{"formula": "pseudobrookite-type MgTi2O5", "case": "small electron polaron", "xc": "r²SCAN", "trapping energy [eV]": 0.24, "level below conduction band [eV]": 0.90, "distortion energy [eV]": 0.66}
{"formula": "CaIn2S4", "sg": "Cccm", "case": "small electron polaron", "xc": "r²SCAN", "trapping energy [eV]": 0.07, "level below conduction band [eV]": 0.88, "distortion energy [eV]": 0.81}
{"formula": "BaGe2O5", "sg": "Cmce", "case": "small electron polaron", "xc": "r²SCAN", "remark": "no self-trapped carrier was found", "trapping energy [eV]": 0.00}
{"formula": "ordered Cd0.25Zn0.75Se", "sg": "Amm2", "case": "small electron polaron", "xc": "r2SCAN+rVV10", "remark": "no self-trapped carrier was found", "trapping energy [eV]": 0.00}
{"formula": "SrGa2O4", "sg": "P2_1", "case": "small hole polaron", "xc": "r²SCAN", "trapping energy [eV]": 1.02, "level above valence band [eV]": 2.37, "distortion energy [eV]": 1.35, "hopping barrier [eV]": 0.49}
{"formula": "AlTaO4", "sg": "C2/m", "case": "small hole polaron", "xc": "r²SCAN", "trapping energy [eV]": 0.71, "level above valence band [eV]": 2.07, "distortion energy [eV]": 1.36, "hopping barrier [eV]": 0.22}
{"formula": "beta-InSe", "case": "small electron polaron", "xc": "r2SCAN+rVV10", "remark": "no self-trapped carrier was found", "trapping energy [eV]": 0.00}
{"formula": "Ag2PO3F", "sg": "C2/c", "case": "small hole polaron", "xc": "r²SCAN", "trapping energy [eV]": 0.93, "level above valence band [eV]": 1.79, "distortion energy [eV]": 0.86, "hopping barrier [eV]": 0.20}
{"formula": "Ti2SnO6", "sg": "P-31m", "case": "small hole polaron", "xc": "r²SCAN", "trapping energy [eV]": 0.49, "level above valence band [eV]": 1.51, "distortion energy [eV]": 1.02, "hopping barrier [eV]": 0.08}
{"formula": "InAl2As3", "sg": "Cc", "case": "small electron polaron", "xc": "r2SCAN+rVV10", "remark": "no self-trapped carrier was found", "trapping energy [eV]": 0.00}
{"formula": "SrTiO3", "sg": "R-3c", "case": "small hole polaron", "xc": "r²SCAN", "remark": "By its imaginary polar vibration the perfect crystal would distort at 0 K, and these numbers are for the undistorted form", "trapping energy [eV]": 0.20, "level above valence band [eV]": 0.98, "distortion energy [eV]": 0.78, "hopping barrier [eV]": 0.15}
{"formula": "ilmenite-type ZnSnO3", "sg": "R-3", "case": "self-trapped electron", "xc": "r²SCAN", "remark": "no self-trapped carrier was found", "trapping energy [eV]": 0.00}
{"formula": "BaSnS3", "sg": "Pnma", "case": "small electron polaron", "xc": "r2SCAN+rVV10", "remark": "no self-trapped carrier was found", "trapping energy [eV]": 0.00}
{"formula": "BaAl2Sb2O7", "sg": "R32", "case": "small electron polaron", "xc": "r²SCAN", "trapping energy [eV]": 0.35, "level below conduction band [eV]": 1.20, "distortion energy [eV]": 0.85}
{"formula": "C3H12NNaO8P2", "sg": "P-1", "case": "small hole polaron", "xc": "r2SCAN+rVV10", "trapping energy [eV]": 1.15, "level above valence band [eV]": 2.89, "distortion energy [eV]": 1.74}
{"formula": "2H-MoSeS", "sg": "P63mc", "case": "self-trapped hole", "xc": "r2SCAN+rVV10", "remark": "no self-trapped carrier was found", "trapping energy [eV]": 0.00}